First-principles data

a mean-field microkinetic model on optB88-vdW//rev-vdW-DF2 (worse than guessing on published processes) run on thermal ALD of Ir on Ir(111) from Ir(C2H4)2(acac), then B2H6, doses: 10 Pa for 2 s then 100 Pa for 10 s, with 5 s purges, acac: acetylacetonate (remark: this model missed its lab check; the model has no sink for the precursor's carbon, so any that stays limits growth; saturation is unsure, as dense layers rebuild the surface; no growth of Ir, with solid B favoured; that may be false, as this functional puts deposition too far uphill) finished: net Ir GPC at 200 °C = 0.00 atoms/nm²